[r2SCAN] orthorhombic Mn₂Zn₆Al (Fmmm): states at the Fermi level = 0.39 per eV per atom
[r2SCAN] orthorhombic Y₄PtS₂ (Cmcm): states at the Fermi level = 0.47 per eV per atom
[r2SCAN] monoclinic La₂MgCo (C2/m): states at the Fermi level = 0.79 per eV per atom
[r2SCAN] monoclinic Ca₈Cr₃N₈ (C2/m): states at the Fermi level = 0.28 per eV per atom
[r2SCAN] orthorhombic YAg₆Al₆ (Immm): states at the Fermi level = 0.27 per eV per atom
[r2SCAN] MgFe4As12 (Im-3): states at the Fermi level = 0.28 per eV per atom
[r2SCAN] SrPdSi3 (I4mm): states at the Fermi level = 0.31 per eV per atom
[r2SCAN] orthorhombic La₄MgAg₃ (Pmmm): states at the Fermi level = 0.84 per eV per atom
[r2SCAN] tetragonal LaMgPd₆ (P4/mmm): states at the Fermi level = 0.70 per eV per atom
[r2SCAN+U] tetragonal CuMg₆CoO₈ (P4/mmm): states at the Fermi level = 0.061 per eV per atom
[r2SCAN] cubic Ba₂ScRhO₆ (Fm3̄m): states at the Fermi level = 0.32 per eV per atom
[r2SCAN] hexagonal ScIr₃B₄ (P6₃/m): states at the Fermi level = 0.11 per eV per atom
[r2SCAN] tetragonal La₂Au₃Zn₄Ge (P4̄m2): states at the Fermi level = 0.64 per eV per atom
[r2SCAN] orthorhombic Fe₁₃Ni₃ (Amm2): states at the Fermi level = 0.67 per eV per atom
[r2SCAN] tetragonal Hf₅FeRu₄ (P4/mmm): states at the Fermi level = 0.23 per eV per atom
[r2SCAN] PuOsB4 (Cmmm): states at the Fermi level = 0.32 per eV per atom
[r2SCAN] monoclinic Y₅Zr (Cm): states at the Fermi level = 0.88 per eV per atom
[r2SCAN] rhombohedral CaPdGaSn (R3m): states at the Fermi level = 0.36 per eV per atom
[r2SCAN+rVV10] orthorhombic YSe₂S (Cmcm): states at the Fermi level = 0.15 per eV per atom
[r2SCAN+rVV10] tetragonal CaBi₂Cu₂O₄Te₂ (I4/mmm): states at the Fermi level = 0.29 per eV per atom
[r2SCAN] Y2MgPd (P4/mmm): states at the Fermi level = 0.58 per eV per atom
[r2SCAN] TiV2Al4 (I4/mmm): states at the Fermi level = 0.38 per eV per atom
[r2SCAN] monoclinic Mn₁₆SiC₄ (C2/m): states at the Fermi level = 0.39 per eV per atom
[r2SCAN] monoclinic SrAu₆Ga₂ (C2/m): states at the Fermi level = 0.30 per eV per atom